amorphous InGaZnO_x (In/Ga/Zn molar ratio 3/2/1), O atom (bonded to 3 In and 1 Zn; 3.91 Å from the defect) at an O vacancy holding two H (charge +2; as one H on metal and a hydroxyl; the missing O was bonded to 3 In and 1 Ga; nearest metals In at 2.1 Å, In at 2.2 Å, Ga at 2.4 Å, In at 2.4 Å and Ga at 3.7 Å) | r²SCAN (remark: such values missed their lab check; a learned potential made the glass) | ¹⁷O quadrupole coupling constant (C_Q): 2.72 MHz | asymmetry η_Q of the quadrupole coupling tensor: 0.71
amorphous gallium zinc oxide with an atomic Ga:Zn ratio of 5:1, O atom (bonded to 2 Ga and 1 Zn; 3.94 Å from the defect) at an O vacancy (charge 0; the missing O was bonded to 3 Ga and 1 Zn; nearest metals Ga at 1.4 Å, Ga at 1.8 Å, Zn at 2.6 Å, Ga at 2.8 Å and Ga at 3.5 Å) | LAK on r2SCAN geometries (remark: such values missed their lab check; a learned potential made the glass; includes a lasting rearrangement of the glass) | ¹⁷O quadrupole coupling constant (C_Q): -4.85 MHz
amorphous indium zinc oxide with an atomic In:Zn ratio of 2:1, O atom (bonded to 2 In and 1 Zn at 1.94 to 2.10 Å), defect-free, melt-quenched sample 3 | r2SCAN with semicore states (remark: such values missed their lab check; a learned potential made the glass) | ¹⁷O quadrupole coupling constant (C_Q): 5.09 MHz
amorphous In-Ga oxide (In:Ga = 1:1), O atom (bonded to 3 Ga; 3.20 Å from the defect) at interstitial H (charge +1; as a hydroxyl; nearest metals Ga at 2.4 Å, Ga at 2.7 Å, In at 2.8 Å, In at 2.8 Å and In at 2.8 Å) | r²SCAN (remark: such values missed their lab check; a learned potential made the glass) | ¹⁷O quadrupole coupling constant (C_Q): 5.16 MHz | asymmetry η_Q of the quadrupole coupling tensor: 0.58
amorphous InGaZnO_x (In/Ga/Zn molar ratio 2/1/3), O atom (bonded to 1 In, 1 Ga and 2 Zn; 2.86 Å from the defect) at interstitial H (charge -1; as H on metal; nearest metals In at 1.8 Å, Ga at 1.9 Å, Zn at 2.5 Å, Zn at 3.2 Å and In at 3.3 Å) | HSE06 on r2SCAN geometries (remark: such values missed their lab check; a learned potential made the glass; usually not the lowest form at this charge; includes a lasting rearrangement of the glass) | ¹⁷O quadrupole coupling constant (C_Q): -2.50 MHz
amorphous indium gallium oxide with an atomic In:Ga ratio of 3:1, O atom (bonded to 4 In; to 3 In without the defect; 3.58 Å from the defect) at interstitial H (charge -1; as a hydroxyl; nearest metals In at 2.6 Å, In at 2.6 Å, In at 2.9 Å, In at 3.2 Å and In at 3.5 Å) | LAK on r2SCAN geometries (remark: such values missed their lab check; a learned potential made the glass; metals trap two of the electrons, and in HSE06 such forms are almost never as stable as charge +1) | ¹⁷O quadrupole coupling constant (C_Q): 1.55 MHz
amorphous gallium zinc oxide with an atomic Ga:Zn ratio of 2:1, O atom (bonded to 2 Ga and 1 Zn; 2.68 Å from the defect) at an O vacancy (charge 0; the missing O was bonded to 3 Ga; nearest metals Ga at 1.6 Å, Ga at 1.7 Å, Zn at 3.4 Å, Zn at 3.4 Å and Ga at 3.5 Å) | LAK on r2SCAN geometries (remark: such values missed their lab check; a learned potential made the glass; includes a lasting rearrangement of the glass) | ¹⁷O quadrupole coupling constant (C_Q): 4.72 MHz
amorphous Ga-Zn oxide (Ga:Zn = 1:5), O atom (bonded to 2 Ga and 1 Zn; 1.56 Å from the defect) at an O vacancy (charge +2; the missing O was bonded to 1 Ga and 3 Zn; nearest metals Zn at 2.0 Å, Zn at 2.4 Å, Zn at 2.6 Å, Ga at 2.6 Å and Zn at 3.0 Å) | r²SCAN (remark: such values missed their lab check; a learned potential made the glass) | ¹⁷O quadrupole coupling constant (C_Q): 4.79 MHz | asymmetry η_Q of the quadrupole coupling tensor: 0.22
amorphous InGaZnO_x (In/Ga/Zn molar ratio 5/1/6), O atom (bonded to 3 In at 2.11 to 2.20 Å), defect-free, melt-quenched sample 6 | LAK on r2SCAN geometries (remark: such values missed their lab check; a learned potential made the glass) | ¹⁷O quadrupole coupling constant (C_Q): 3.29 MHz
amorphous Ga-Zn oxide (Ga:Zn = 1:1), O atom (bonded to 2 Ga and 1 Zn at 1.81 to 1.96 Å), defect-free, quenched sample 5 | LAK on r2SCAN geometries (remark: such values missed their lab check; a learned potential made the glass) | ¹⁷O quadrupole coupling constant (C_Q): 4.54 MHz
amorphous indium gallium oxide with an atomic In:Ga ratio of 1:5, O atom (bonded to 3 Ga; 3.16 Å from the defect) (the lower in coupling of 2 such) at interstitial H (charge -1; as a hydroxyl; nearest metals Ga at 2.3 Å, Ga at 2.8 Å, Ga at 2.8 Å, Ga at 2.8 Å and Ga at 3.2 Å) | r²SCAN (remark: such values missed their lab check; a learned potential made the glass; the structure isn't a minimum in HSE06; metals trap two of the electrons, and in HSE06 such forms are almost never as stable as charge +1) | ¹⁷O quadrupole coupling constant (C_Q): 5.12 MHz | asymmetry η_Q of the quadrupole coupling tensor: 0.49
amorphous InGaZnO_x (In/Ga/Zn molar ratio 2/3/1), O atom (bonded to 2 Ga and 2 Zn; 2.92 Å from the defect) at interstitial H (charge -1; as H on metal; nearest metals Ga at 1.9 Å, In at 1.9 Å, Ga at 3.0 Å, Ga at 3.2 Å and Ga at 3.3 Å) | HSE06 on r2SCAN geometries (remark: such values missed their lab check; a learned potential made the glass; usually not the lowest form at this charge) | ¹⁷O quadrupole coupling constant (C_Q): 3.14 MHz
amorphous indium gallium oxide with an atomic In:Ga ratio of 1:2, O atom (bonded to 2 In and 1 Ga; 3.61 Å from the defect) at interstitial H (charge -1; as H on metal; nearest metals Ga at 1.6 Å, Ga at 1.8 Å, Ga at 2.9 Å, Ga at 3.1 Å and In at 3.2 Å) | LAK on r2SCAN geometries (remark: such values missed their lab check; a learned potential made the glass; usually not the lowest form at this charge; includes a lasting rearrangement of the glass) | ¹⁷O quadrupole coupling constant (C_Q): 4.71 MHz
amorphous In-Ga-Zn oxide (In:Ga:Zn = 10:1:1), O atom (bonded to 2 In and 1 Zn; to 3 In and 1 Zn without the defect; 3.31 Å from the defect) at an O vacancy (charge +2; the missing O was bonded to 2 In and 1 Zn; nearest metals In at 2.4 Å, Zn at 2.5 Å, In at 2.6 Å, In at 3.3 Å and In at 3.6 Å) | r²SCAN (remark: such values missed their lab check; a learned potential made the glass; the structure isn't a minimum in HSE06; includes a lasting rearrangement of the glass) | ¹⁷O quadrupole coupling constant (C_Q): 5.73 MHz | asymmetry η_Q of the quadrupole coupling tensor: 0.26
amorphous In-Ga oxide (In:Ga = 2:1), O atom (bonded to 2 In and 2 Ga; 3.00 Å from the defect) at interstitial H (charge -1; as H on metal; nearest metals In at 1.8 Å, Ga at 2.5 Å, Ga at 2.8 Å, Ga at 2.9 Å and Ga at 3.0 Å) | LAK on r2SCAN geometries (remark: such values missed their lab check; a learned potential made the glass; usually not the lowest form at this charge; includes a lasting rearrangement of the glass) | ¹⁷O quadrupole coupling constant (C_Q): -2.28 MHz
amorphous InGaZnO_x (In/Ga/Zn molar ratio 1/1/4), O atom (bonded to 1 In, 1 Ga and 2 Zn at 1.88 to 2.24 Å), defect-free, melt-quenched sample 5 | r2SCAN with semicore states (remark: such values missed their lab check; a learned potential made the glass) | ¹⁷O quadrupole coupling constant (C_Q): 2.89 MHz
amorphous indium zinc oxide with an atomic In:Zn ratio of 1:5, O atom (bonded to 4 Zn; 2.93 Å from the defect) at an O vacancy holding two H (charge 0; as two H on metals; the missing O was bonded to 2 In and 2 Zn; nearest metals Zn at 1.9 Å, In at 2.2 Å, In at 2.5 Å, Zn at 2.7 Å and Zn at 3.6 Å) | HSE06 on r2SCAN geometries (remark: such values missed their lab check; a learned potential made the glass) | ¹⁷O quadrupole coupling constant (C_Q): -1.76 MHz
amorphous InGaZnO_x (In/Ga/Zn molar ratio 1/4/1), O atom (bonded to 1 In and 2 Ga; 3.28 Å from the defect) at an O vacancy (charge +2; the missing O was bonded to 1 Ga and 2 Zn; nearest metals Ga at 2.2 Å, Zn at 2.4 Å, Zn at 2.6 Å, Ga at 3.2 Å and Ga at 3.5 Å) | LAK on r2SCAN geometries (remark: such values missed their lab check; a learned potential made the glass; includes a lasting rearrangement of the glass) | ¹⁷O quadrupole coupling constant (C_Q): 5.51 MHz
amorphous indium zinc oxide with an atomic In:Zn ratio of 1:2, O atom (bonded to 2 In and 2 Zn; 3.30 Å from the defect) at an O vacancy (charge +2; the missing O was bonded to 1 In and 3 Zn; nearest metals Zn at 2.0 Å, Zn at 2.1 Å, Zn at 2.5 Å, In at 2.8 Å and In at 2.9 Å) | HSE06 on r2SCAN geometries (remark: such values missed their lab check; a learned potential made the glass; includes a lasting rearrangement of the glass) | ¹⁷O quadrupole coupling constant (C_Q): -4.21 MHz
amorphous In-Zn oxide (In:Zn = 5:1), O atom (bonded to 4 In at 2.08 to 2.21 Å), defect-free, quenched sample 7 | r2SCAN with semicore states (remark: such values missed their lab check; a learned potential made the glass) | ¹⁷O quadrupole coupling constant (C_Q): -1.54 MHz
amorphous In-Ga-Zn oxide (In:Ga:Zn = 2:1:2), O atom (bonded to 2 In and 2 Zn; 3.94 Å from the defect) at interstitial H (charge -1; as a hydroxyl; nearest metals Zn at 2.3 Å, Zn at 2.4 Å, In at 2.4 Å, Zn at 2.5 Å and Ga at 3.3 Å) | LAK on r2SCAN geometries (remark: such values missed their lab check; a learned potential made the glass; it may ionize in a larger cell; metals trap two of the electrons, and in HSE06 such forms are almost never as stable as charge +1) | ¹⁷O quadrupole coupling constant (C_Q): 2.03 MHz
amorphous gallium zinc oxide with an atomic Ga:Zn ratio of 1:2, O atom (bonded to 1 Ga and 2 Zn; 2.58 Å from the defect) at interstitial H (charge -1; as H on metal; nearest metals Zn at 1.6 Å, Zn at 1.7 Å, Zn at 2.3 Å, Zn at 2.5 Å and Ga at 2.9 Å) | r²SCAN (remark: such values missed their lab check; a learned potential made the glass; usually not the lowest form at this charge) | ¹⁷O quadrupole coupling constant (C_Q): 4.36 MHz | asymmetry η_Q of the quadrupole coupling tensor: 0.44
Ga2O3 with an amorphous structure, O atom (bonded to 3 Ga at 1.82 to 1.93 Å) (the 2nd highest in coupling of 3 such), defect-free, melt-quenched sample 5 | LAK on r2SCAN geometries (remark: such values missed their lab check; a learned potential made the glass) | ¹⁷O quadrupole coupling constant (C_Q): 5.04 MHz
amorphous InGaZnO_x (In/Ga/Zn molar ratio 3/1/2), O atom (of a hydroxyl; neighbours In at 2.08 Å (which has 6 O), In at 2.13 Å (6 O), Zn at 2.15 Å (5 O); H at 1.005 Å; 1.01 Å from the defect) at interstitial H (charge +1; as a hydroxyl; nearest metals In at 2.5 Å, Ga at 2.5 Å, In at 2.6 Å, In at 2.7 Å and Zn at 2.8 Å) | HSE06 on r2SCAN geometries (remark: such values missed their lab check; a learned potential made the glass) | ¹⁷O quadrupole coupling constant (C_Q): -4.27 MHz | asymmetry η_Q of the quadrupole coupling tensor: 0.64